{"compound": "ZnF2", "space_group": "Fm-3m", "method": "r2SCAN+U", "heat of formation [eV atom⁻¹]": -2.48, "measured": "ZnF2 (P42/mnm): formation enthalpy -764.4 kJ/mol (298 K, fluorine bomb calorimetry)"}
{"compound": "NiMgN", "space_group": "P-6m2", "method": "r²SCAN", "heat of formation [eV atom⁻¹]": -0.41}